Calculated properties

MnNi2Pt3 (Cmmm), (151) facet
functional: r2SCAN meta-GGA
specific surface energy: 2.1 J/m²

Pt7Al (Fm-3m), (110) facet
functional: r2SCAN meta-GGA
specific surface energy: 1.9 J/m²

Zn2NiO4 (P4122), (211) facet, treated as non-magnetic
functional: r2SCAN meta-GGA
remark: may be polar
specific surface energy: 1.6 J/m²

CdCl2 (P-3m1), (0001) facet
functional: r²SCAN+rVV10
specific surface energy: 0.1 J/m²